Calculated properties

Calculations on NbCu₆Al₅ (space group #65) with r2SCAN yield an atomic volume of 13.4 Å3/atom. Calculations on Mn₂Fe₅Pt (space group #44) with r2SCAN (remark: not the ground state; doubtful) yield an atomic volume of 13.3 Å3/atom. Calculations on Hf₄MoSi₃ (space group #140) with r2SCAN yield an atomic volume of 17.2 Å3/atom. With PET-OMat-S (machine-learned potential), we obtain for NbTa₂VC₃ (space group #160) an atomic volume of 11.9 Å3/atom. With PBEsol, we obtain for Mn₅Ni (space group #38) an atomic volume of 10.3 Å3/atom. Calculations on TlSbF₈ (space group #38) with PBEsol yield an atomic volume of 13.8 Å3/atom. Calculations on ScPd2Cd (space group Fm-3m) with r2SCAN yield an atomic volume of 17.3 Å3/atom. With r²SCAN+D3(BJ), we obtain for C₆H₁₆Al₂Cl₄N₂ (space group #2) (+0.5% [010] uniaxial strain) an atomic volume of 11.2 Å3/atom.